Computed values

| crystal | case | theory | remark | log₁₀ of the net reaction rate per surface site (s⁻¹) at 150 °C, side reactions ignored | log₁₀ of the net reaction rate per surface site (s⁻¹) at 250 °C, side reactions ignored | log₁₀ of the net reaction rate per surface site (s⁻¹) at 350 °C, side reactions ignored | log₁₀ of the net reaction rate per surface site (s⁻¹) at 450 °C, side reactions ignored |
|---|---|---|---|---|---|---|---|
| aminated monoclinic HfO2(001), with 3.8 bridging NH2 and 3.8 bridging OH per nm² | reaction N-H* + MoCl5 → N-MoCl4* + HCl, 1.06 nm² cell, gas at 10 Pa | transition-state theory on rev-vdW-DF2//r2SCAN+rVV10 | this method missed its lab check on sticking probabilities; other bonds change too; the adsorbed molecule has a nearly broken bond; the slab has a lower form; with estimated vibrations | 2.2 | 3.5 | 2.9 | 2.4 |